DFT results

formula & symmetry & functional & volume [Å³ per atom] \\
\hline
PbS$_{2}$ & I4/mcm & r2SCAN+rVV10 & 23.4 \\